r2SCAN on HSE06 geometries gives a defect pair of a Li-on-Ga substitution and a S-on-O substitution (LiGa–SO) in β-gallium sesquioxide (charge +1, spin 1/2, on the Ga site with 4 O at a mean 1.84 Å and the O site with 3 Ga at a mean 1.91 Å, about C1 symmetry, nucleus: O with 3 Ga at 1.84 to 1.90 Å, 3.22 Å from the atom with the most spin) (remark: this charge is never the stable one) an electric quadrupole interaction constant eQV_zz/h of O-17 of 7.11 MHz and a spin-up minus spin-down electron count in the atom's Voronoi cell of 0.024 electrons.
PW6B95-D3(BJ)//ωB97X-D3(BJ) predicts that the gas-phase protolysis TiH2I2 + H2 → TiH3I + HI (remark: the same calculation in ωB97M-V missed its lab check on transition metals' reaction enthalpies) has a reaction enthalpy ΔH_r (298 K) of 188.9 kJ/mol.